First-principles data

An O atom (bonded to 1 In, 1 Ga and 1 Zn; 3.53 Å from the defect) at interstitial H (charge -1; as H on metal; nearest metals In at 1.9 Å, In at 1.9 Å, Zn at 2.9 Å, Ga at 3.1 Å and Zn at 3.7 Å) in a-InGaZnO₄ model prepared by cooling at 270 K/ps was studied in HSE06 on r2SCAN geometries (remark: such values missed their lab check; a learned potential made the glass; usually not the lowest form at this charge), where its quadrupole coupling C_Q of ¹⁷O equals 5.59 MHz.
An O atom (bonded to 1 In, 1 Ga and 2 Zn; 3.91 Å from the defect) at an O vacancy (charge +2; the missing O was bonded to 2 In and 1 Zn; nearest metals Zn at 2.0 Å, In at 2.3 Å, In at 2.6 Å, Ga at 3.2 Å and Zn at 3.3 Å) in In-Ga-Zn oxide (amorphous, 3:1:2 metal atomic ratio) was studied in r2SCAN (remark: such values missed their lab check; a learned potential made the glass), where its quadrupole coupling C_Q of ¹⁷O equals 2.61 MHz and its field-gradient asymmetry η equals 0.61.